Computed values

| compound | symmetry | system | functional | result |
|---|---|---|---|---|
| Ru4CSi3 | R3 | - | DFT (r2SCAN) | formation energy from the elements -0.22 eV atom⁻¹ |
| ordered W₀.₂₅Mo₀.₇₅N | P2/m, no. 10 | +2.4% biaxial strain parallel to (010), zero out-of-plane strain | DFT (r2SCAN) | nearest-neighbor distance averaged over all atoms 2.202 Å; shortest bond length from Mo to its first coordination sphere 2.208 Å; maximum first-shell Mo–neighbour separation r_max 2.239 Å |
| Sr₂ZrSnO₆ | I4/m, no. 87 | biaxially strained by -0.8% in the (100) plane | HSE06@PBE | theoretical E_gap 6.14 eV |
| ordered Ga₀.₇₅Al₀.₂₅P | Cm, no. 8 | biaxially strained by +1.5% in the (001) plane | HSE06@PBE | theoretical E_gap 1.99 eV |